Computed values

Fe<sub>3</sub>Mn in P2/m, [001], [010] shear strain component = +1.12% by LDA (VWN) → magnetization M 1.70 Bohr magnetons per atom
La4N2O3 in Pnnm by SevenNet-l3i5 (machine-learned potential) → mean atomic volume 17.7 Å³/atom